crystal & case & theory & remark & result \\
\hline
bare amorphous InGaZnO4 & O atom (in CHO2; bonded to C, and to Zn of the surface) of reacted HCOOH (split into CHO2 (on In and Zn) and H (on O)), coverage 0.86 per nm² & PBEsol ΔSCF on r2SCAN+rVV10 geometries & not checked against measurements; one small patch, and a learned potential made the glass; other products may be lower & core-level O 1s binding-energy shift (relative to O bonded to C in gaseous HCOOH) -0.75 eV \\
α-cristobalite SiO2(101) with 2.4 OSiMe3 and 2.4 OH per nm² & O atom (in CO2; bonded to C) of reacted CO2 (turned into C2H3O2 (with CH3 from the slab, on Si)), coverage 0.61 per nm² & HSE06 ΔSCF on r2SCAN+rVV10 geometries & not checked against measurements; one of several forms of this termination; other products may be lower & core-level O 1s binding-energy shift (relative to O bonded to C in gaseous CO2) -4.34 eV \\